We ran PBEsol on ilmenite nickel titanium trioxide (0001) (slab thickness = 13.6 Å) (remark: not the ground state) and found that its net spin moment is 0.39 μ_B/atom.
We ran PBE+D3(BJ) on a two-dimensional crystal of orthorhombic MoNbSe4 in Pmma, No. 51 (layer count 4) (remark: doubtful: the cell may not be fully relaxed) and found that its DOS near E_F (about ±0.2 eV) is 0.620 states/eV per atom.
We ran PBE on rhombohedral Mo3W2CoTa3 in R3, No. 146 and found that its volume per atom is 16.2 Å³/atom.
We ran PBE+D3 on a neutral C interstitial in bct Sn in I4/mmm (32-atom cell, from the pure elements) and found that its defect formation enthalpy ΔH_f is 2.45 eV.
We ran PBE on monoclinic NiMoTi2Si4 in Pm, No. 6 and found that its DOS near E_F (about ±0.4 eV) is 0.479 states/eV per atom.
We ran PBE+rVV10L on a two-dimensional crystal of rhombohedral BiSbTe3 in R3m, No. 160 (layer count 2) and found that its m_e* is 0.08 m_0.
When Mo-site vanadium in trigonal MoWSTe3 in P3m1, No. 156 (1-in-4 replacement) is calculated with r²SCAN (remark: doubtful: it includes the strain energy of another functional's geometry), the ΔE_sub is 0.08 eV.
When hexagonal Ru3LaGe2 in P6/mmm, No. 191 is calculated with PBEsol, the unit-cell edge length a is 5.617 Å, the c lattice constant is 3.767 Å, the theoretical density is 9.475 g/cc, the average nearest-neighbor distance is 2.612 Å and the average distance d_avg from Ge to the 6 nearest atoms is 2.485 Å.
We ran MACE-MPA-0 (machine-learned potential) on Pb6SeSTe4 in Cmmm (remark: doubtful: the cell and its end members may not have kept one structure) and found that its enthalpy of mixing ΔH_mix from the I4/mmm end members Pb3SeTe2 and Pb3STe2 is 0.365 meV/atom.
When a neutral V_W center (next to 1 Mo, 1 Ta and 6 W) in monoclinic Mo2W5Ta in Pm, No. 6 (32-atom supercell) is calculated with PBEsol, the DOS near E_F (about ±0.4 eV) is 0.533 states/eV per atom.
When zinc blende Si0.5Ge0.5 (110) (H-terminated 9.8 Å slab) is calculated with r²SCAN, the electron affinity (EA) is 3.32 eV.
When MnP-type zirconium monotelluride (001) in Pnma, No. 62 (slab thickness = 7.0 Å) is calculated with PBE, the work function is 3.82 eV.
When a neutral B_As center (site 3 of 4) in orthorhombic GaB5As6 in Pmm2, No. 25 (24-atom supercell) is calculated with vdW-DF-cx, the calculated widest DOS gap near the Fermi level E_F is 0.494 eV and the calculated E_gap (HOMO-LUMO) is 0.000 eV.
When δ-tungsten mononitride (11-20) in P-6m2, No. 187 (slab thickness = 8.6 Å) is calculated with PBE, the DOS near E_F (about ±0.2 eV) is 0.539 states/eV per atom.
We ran PBE+D3(BJ) on monoclinic VBiP2Br2 in Pm, No. 6 and found that its unit-cell edge length a is 5.758 Å, its lattice parameter b is 3.664 Å, its c lattice constant is 6.771 Å, its theoretical density is 5.616 g/cc, its average nearest-neighbor distance is 2.482 Å and its conventional unit cell angle β is 94.28 deg.
When rhombohedral BeSiP2 (11-20) in R3m, No. 160 (slab thickness = 7.2 Å) is calculated with r²SCAN+D3(BJ), the valence band maximum below the vacuum level is 5.71 eV.
We ran PBEsol on In2Al2P3Sb in Amm2 and found that its transverse sound velocity v_t of the polycrystalline aggregate is 2.817 km s⁻¹ and its Debye temperature derived from elastic moduli is 320.5 K.
When tetragonal TiHfMg2O6 in P4/mmm, No. 123 is calculated with PBEsol, the theoretical density is 5.101 g/cc, the average nearest-neighbor distance is 2.096 Å, the unit-cell edge length a is 5.532 Å, the c lattice constant is 3.947 Å and the average distance d_avg from Mg to the 12 nearest atoms is 2.775 Å.
When a neutral Ga_In center (site 3 of 3) in cubic ordered IrIn1.25Ga0.75 in P-43m, No. 215 (48-atom supercell, elemental reference states) is calculated with PET-OMAD-S (machine-learned potential), the defect formation enthalpy ΔH_f is -0.63 eV.
We ran PBE on orthorhombic CrTa2Si6 (001) in C222, No. 21 (slab thickness = 6.5 Å) (remark: doubtful) and found that its work function is 4.09 eV.
We ran PBEsol on a Mn_Hg center (next to 3 S and 1 Te) in trigonal Hg3S2Te in P3m1, No. 156 (1-in-12 replacement) (remark: doubtful: the moment doesn't fit the electron count, so bands are partly filled on this k-mesh) and found that its cell spin magnetic moment is 4.889 Bohr magnetons and its largest local magnetic moment (spin contribution) is 4.539 Bohr magnetons.
We ran r²SCAN on zirconium sulfocarbide MAX phase (11-20) in P63/mmc, No. 194 (slab thickness = 6.8 Å) and found that its work function is 3.20 eV.
When a neutral Se_Pb center in rhombohedral ordered PbS0.5Se0.5 in R-3m, No. 166 (28-atom supercell, elemental reference states) is calculated with PBE (remark: doubtful), the defect formation enthalpy ΔH_f is 2.12 eV.
We ran PBEsol on orthorhombic MoWTaP3 in Amm2, No. 38 and found that its calculated band gap is 0.00 eV.